First-principles data

Crystal; Symmetry; System; Functional; Remark; Result
Al4CdSb4S; R3m; electrons; HSE06+SOC; -; highest power factor over relaxation time (300 K) 2.0 ×10¹⁰ W/(m K² s)
Mo4Y2O15; P21/c; electrons; r²SCAN+SOC; -; "highest power factor over relaxation time (600 K) 3.0 ×10¹⁰ W/(m K² s); highest power factor over relaxation time (900 K) 2.9 ×10¹⁰ W/(m K² s)"
CuHfSiAs; P4/nmm; electrons; r²SCAN+SOC; The undoped crystal's own electrons and holes change the coefficient by 10 μV/K or more up to 10²¹ per cm³ at 300 K, up to 10²¹ at 600 K and up to 10²¹ at 900 K, and the second set's often at heavier doping and lower temperature too. Those values hang on the overlap, and on giving electrons and holes the same relaxation time. r2SCAN can close a real gap; highest power factor over relaxation time (300 K) 0.74 ×10¹⁰ W/(m K² s)
Ba2YInTe5; Cmc21; electrons; HSE06+SOC; -; highest power factor over relaxation time (with a coefficient of at least 100 microvolt per K, 300 K) 3.8 ×10¹⁰ W/(m K² s)
Ge3As2Te6; R3m; electrons; r²SCAN+SOC; The undoped crystal's own electrons and holes change the coefficient by 10 μV/K or more up to 10²⁰ per cm³ at 300 K, up to 10²⁰ at 600 K and up to 10²¹ at 900 K, and the second set's often at heavier doping and lower temperature too. Those values, of which some even have their sign reversed, hang on the overlap, and on giving electrons and holes the same relaxation time. r2SCAN can close a real gap. HSE06 gives these bands no gap; "highest power factor over relaxation time (300 K) 7.3 ×10¹⁰ W/(m K² s); highest power factor over relaxation time (600 K) 11 ×10¹⁰ W/(m K² s); highest power factor over relaxation time (900 K) 15 ×10¹⁰ W/(m K² s)"
Al4CdAs4Se; R3m; holes; r²SCAN+SOC; -; "highest power factor over relaxation time (300 K) 7.0 ×10¹⁰ W/(m K² s); highest power factor over relaxation time (600 K) 25 ×10¹⁰ W/(m K² s); highest power factor over relaxation time (900 K) 47 ×10¹⁰ W/(m K² s)"
Cd5Te4S; R3m; holes; HSE06+SOC; -; "highest power factor over relaxation time (with a coefficient of at least 100 microvolt per K, 300 K) 2.4 ×10¹⁰ W/(m K² s); highest power factor over relaxation time (with a coefficient of at least 100 microvolt per K, 600 K) 7.5 ×10¹⁰ W/(m K² s); highest power factor over relaxation time (with a coefficient of at least 100 microvolt per K, 900 K) 18 ×10¹⁰ W/(m K² s)"
γ-MoBi2O6; -; holes; HSE06+SOC; -; highest power factor over relaxation time (900 K) 16 ×10¹⁰ W/(m K² s)
BaNb2O11P2; R-3c; holes; r²SCAN+SOC; The holes are so heavy that they may hop rather than move in bands, which the calculation assumes; "highest power factor over relaxation time (300 K) 6.8 ×10¹⁰ W/(m K² s); highest power factor over relaxation time (600 K) 9.3 ×10¹⁰ W/(m K² s); highest power factor over relaxation time (900 K) 10 ×10¹⁰ W/(m K² s)"
Bi2Ba3Te2S4; R-3m; electrons; r²SCAN+SOC; The undoped crystal's own electrons and holes change the coefficient by 10 μV/K or more up to 10¹⁸ per cm³ at 600 K and up to 10¹⁹ at 900 K, and the second set's often at heavier doping and lower temperature too. Those values hang on the gap, and on giving electrons and holes the same relaxation time. r2SCAN usually makes a gap too narrow. HSE06 gives these bands a gap of 0.33 eV; "highest power factor over relaxation time (with a coefficient of at least 100 microvolt per K, 600 K) 3.9 ×10¹⁰ W/(m K² s); highest power factor over relaxation time (with a coefficient of at least 100 microvolt per K, 900 K) 6.9 ×10¹⁰ W/(m K² s)"
Ca5Si2N6; C2/m; holes; HSE06+SOC; -; highest power factor over relaxation time (900 K) 24 ×10¹⁰ W/(m K² s)
Ba4OCl6; P63mc; electrons; HSE06+SOC; -; "highest power factor over relaxation time (with a coefficient of at least 100 microvolt per K, 300 K) 3.1 ×10¹⁰ W/(m K² s); highest power factor over relaxation time (with a coefficient of at least 100 microvolt per K, 600 K) 12 ×10¹⁰ W/(m K² s)"